Compound; Functional; Work of separation [J/m²]; Closest approach of atoms across the junction [Å]; Interfacial dipole shift [eV]
I-42d AgInS2(110) on I-42d CdSnP2(110); r²SCAN+rVV10; 1.38; 2.44; 0.30